DFT results

| Compound | Symmetry | System | Theory | Remark | Result |
|---|---|---|---|---|---|
| VPt3Zn2 | P4/mmm | - | SevenNet-l3i5 (machine-learned potential) | - | bulk modulus 170 GPa |
| InPbSb | P63mc | same cell size and shape as InSnSb | HSE06 hybrid DFT | - | density of electronic states g(E) within roughly 0.2 eV on either side of the Fermi level 0.311 states/eV per atom |
| Y2Cu2Al | Cmmm | - | SevenNet-0 (machine-learned potential) | without LO-TO splitting | highest optical phonon frequency at Γ 201 cm-1 |
| HfFe4Al8 | I4/mmm | pressurized to 5 GPa | HISS | - | theoretical bandgap energy 0.0 eV |
| C7H4BrNO | P21 | pressurized to 2 GPa | r²SCAN0 | - | theoretical direct band gap 4.350 eV |
| PtAlIn | P4/nmm | +2.25% uniaxial strain parallel to [100] | SevenNet-0 (machine-learned potential) | - | volume 20 Å3/atom |
| PbGeTe6 | P4/mmm | +2.4% equibiaxial strain in (110), other strain components zero | GGA-PBEsol | - | density of electronic states g(E) within roughly 0.2 eV on either side of the Fermi level 0.410 states/eV per atom; average in-plane stress (tensile positive) 2.392 GPa |
| ordered Si0.5Sn0.5 | P-3m1 | - | HSE06 hybrid DFT | - | lowest optical-branch frequency at the BZ center (negative for an imaginary mode) 49.66 cm-1 |
| Hf3V2C2N3 | R3m | - | MACE-MPA-0 (machine-learned potential) | - | isotropic shear modulus μ (Hill approximation) 149.0 GPa; VRH Young's modulus 376.3 GPa; elastic stiffness c11 466.5 GPa; elastic stiffness c12 163.9 GPa; elastic stiffness c13 163.1 GPa; elastic stiffness c33 468.7 GPa |
| C7H8N4Te | P21 | ε_biax = -3% in the (010) plane | mBEEF | - | directionally averaged hole effective mass (harmonic mean) 5.284 m_e |
| ordered Mg0.5Hg0.25Zn0.25Te | Pm | - | GGA-PBEsol | - | enthalpy of formation -0.5 eV per atom |
| V6Pt7 | R-3m | - | OFR2 | doubtful | theoretical bandgap energy 0.0 eV |